Simulation summary

transition-state theory on r2SCAN+rVV10 gives the etch step (*Si)2SiF2 + HF(g) → (*Si)SiF3 + *SiH (HF breaking the Si-Si back bond; once the site has reacted with 1 HF) on Si(111), with one H on each top Si atom (1.15 nm² cell) (remark: this method missed its lab check on barriers) a log10 of the rate per empty site in s⁻¹ for gas-phase reactant at 1 Torr crossing the barrier at 25 °C of -11.4, a log10 of the rate per empty site in s⁻¹ for gas-phase reactant at 1 Torr crossing the barrier at 250 °C of -5.5, a log10 of the rate per empty site in s⁻¹ for gas-phase reactant at 1 Torr crossing the barrier at 600 °C of -2.2, a lg(k/s⁻¹) at 25 °C, reactant already adsorbed of -6.4 and a lg(k/s⁻¹) at 250 °C, reactant already adsorbed of 1.2. transition-state theory on HSE06-D3(BJ)//r2SCAN+rVV10 with a ωB97M-V cluster correction gives the etch step (*O)2SiF2 + PF5(g) → (*O)SiF3 + *OPF4 (PF5 breaking the Si-O back bond; once the site has reacted with 1 HF) on OH-functionalized amorphous SiO2 at 4.1 OH/nm² (at the Si that starts bonded to F at 1.57, F at 1.58, O at 1.59 and O at 1.61 Å, whose 1.59 Å bond breaks, 1.45 nm² cell) (remark: r2SCAN+rVV10 missed its lab check on barriers; one patch of a glass that a learned potential made; one site of one small amorphous model; the surface is metastable, as it has a lower form) a log10 reaction rate (s⁻¹ per free site, from gas, 1 Torr, 25 °C) of -14.4, a log10 reaction rate (s⁻¹ per free site, from gas, 1 Torr, 250 °C) of -8.3, a log10 reaction rate (s⁻¹ per free site, from gas, 1 Torr, 600 °C) of -4.9, a log10 of the rate constant in s⁻¹ for passage from the adsorbed state through the TS at 25 °C of -11.2, a log10 of the rate constant in s⁻¹ for passage from the adsorbed state through the TS at 250 °C of -1.8 and a log10 of the rate constant in s⁻¹ for passage from the adsorbed state through the TS at 600 °C of 3.2.